{"compound": "low-density a-InGaZnO4 (ρ = 4.75 g/cm³)", "system": "Zn atom (bonded to 4 O; 2.93 Å from the defect) at interstitial H (charge -1; as a hydroxyl; nearest metals Ga at 2.3 Å, Zn at 2.4 Å, In at 2.6 Å, Zn at 2.9 Å and In at 3.0 Å)", "method": "LAK on r²SCAN geometries", "remark": "such values missed their lab check; a learned potential made the glass; metals trap two of the electrons, and in HSE06 such forms are almost never as stable as charge +1; the sign means little, as η is near 1", "C_Q (e²qQ/h) of ⁶⁷Zn [MHz]": 9.1}